Calculated properties

crystal, symmetry, method, result
CdSn4S5, I4, vdW-DF3-opt1, calculated min. direct gap 0.276 eV
HfGeO4, Cmmm, WC, average electron effective mass 0.34 m_0